Simulation summary

formula & symmetry & case & lab value & functional & remark & result \\
\hline
Ga$_2$CoIr$_2$FeZr$_2$ & P-4m2, tetragonal & - & - & DFT-r2SCAN & doubtful & energy of formation -0.59 eV per atom \\
Rh$_3$Pu & Pm-3m, cubic & - & band gap = 0 eV (AuCu3 type, metallic, no gap) & DFT-HSE06 & - & theoretical band gap 0.00 eV \\
Ni3Sn-type InTi$_3$ & - & -1% [1-100] uniaxial strain & - & DFT-PBEsol & - & density of states within about 0.2 eV of the Fermi level 0.994 states/eV per atom; energy relative to the unstrained cell 0.968 meV/atom; uniaxial stress, positive in tension -1.318 GPa \\
SnBa$_3$O$_4$ & Amm2, orthorhombic & - & - & SCAN & - & hole mass (harmonic mean over directions) 0.704 m_e; median energy of the optical transitions 7.024 eV \\
MgFe2Pd9 & I4/mmm & I4/mmm order with 56% unlike pairs & - & DFT-PBEsol & - & density of states within about 0.4 eV of the Fermi level 0.878 states/eV per atom; spin polarisation near the Fermi level -22.05 %; largest spin moment on one atom 3.283 μB; energy relative to the P4/mmm order 1.665 meV/atom \\
GaTa$_3$C$_2$ & P6$_3$/mmc, hexagonal & - & - & DFT-PBEsol & - & density of states within about 0.4 eV of the Fermi level 0.222 states/eV per atom \\
3R-MoSe2 & R3m & - & - & HSE06+D3(BJ) & - & volume 18.8 Å³ per atom \\
chalcopyrite LISe & - & - & - & DFT-r2SCAN & - & energy of formation -1.06 eV per atom \\
potassium hexafluoroiridate(V) & R-3m, rhombohedral & - & - & DFT-r2SCAN & - & onset of strong absorption (10 per μm) 3.143 eV; extinction coefficient at 589 nm 0.000 \\
Sc$_4$PSeS$_2$ & Imma, orthorhombic & Imma ordering, 46% unlike pairs & - & PET-OMat-S (machine-learned potential) & - & energy of formation -1.75 eV per atom \\
SiGeS$_4$ & P1, triclinic & - & - & CAM-B3LYP & - & theoretical band gap 6.70 eV \\
AlNi$_{12}$Si$_3$ & P4/mmm, tetragonal & - & - & DFT-r2SCAN & - & lattice constant a 3.478 Å; lattice constant c 13.92 Å; density 8.040 g/cm³; mean distance to the nearest neighbour 2.435 Å \\
GePbC$_2$ & P3m1, trigonal & 4 GPa & - & r2SCAN+rVV10 & - & volume 14.6 Å³ per atom \\
SnWBa$_4$O$_8$ & P4/mmm, tetragonal & - & - & DFT-r2SCAN & - & reflectance at 589 nm 6.352 %; refractive index at 589 nm 1.649; extinction coefficient at 589 nm 0.163; refractive index at 193 nm 2.275; extinction coefficient at 193 nm 0.574 \\
4H-silicon carbide & - & [1-100]–[0001] shear strain: +3.6% & unstrained SiC (4H, P63mc): band gap = 3.27 eV & rMGGAC & - & theoretical band gap 2.71 eV \\
Al$_3$ZnPt$_4$Ce$_2$ & P-4m2, tetragonal & - & - & DFT-PBEsol & - & net moment 0.13 μB per atom \\